Computed values

gaseous OsO4, name: osmium tetroxide; ωB97X-D3(BJ); Os-O distance (center to ligand): 1.685 Å; smallest O-Os-O angle: 109 degrees; largest O-Os-O angle: 110 degrees
gaseous OsO2Cl2⁻, doublet, anion of: dichlorodioxoosmium; ωB97X-D3(BJ); Os-O distance (center to ligand): 1.723 Å; Os-Cl distance (center to ligand): 2.305 Å; Cl-Os-Cl angle: 87 degrees; Cl-Os-O angle: 113 degrees; O-Os-O angle: 115 degrees
gaseous OsO2⁺, doublet, cation of: osmium dioxide; ωB97X-D3(BJ); Os-O distance (center to ligand): 1.649 Å; O-Os-O angle: 118 degrees